Calculated properties

ordered CaPbTe₁.₅S₀.₅ (No. 139) | MACE-MPA-0 (machine-learned potential) (remark: doubtful: the cell and its end members may not have kept one structure) | CaPbTe₂–CaPbS₂ mixing energy (P4/mmm endmembers as reference) 41.74 meV atom⁻¹